Calculated properties

product complex for the gas-phase ligand-exchange reaction RuOF4 + GeH4 → RuH(O)F3 + GeH3F, spin multiplicity 1
functional: ωB97X-V
interatomic distance R(Ru-F) for the bond cleaved during the reaction: 2.43 angstrom
MBO of the Ru–F bond that breaks in the reaction: 0.20
interatomic distance R(Ge-H) for the bond cleaved during the reaction: 3.95 angstrom
MBO of the Ge–H bond that breaks in the reaction: 0.00
Ru–H distance (bond formed in the reaction): 1.56 angstrom
Mayer bond order for the ruthenium–hydrogen bond established in the course of the reaction: 0.88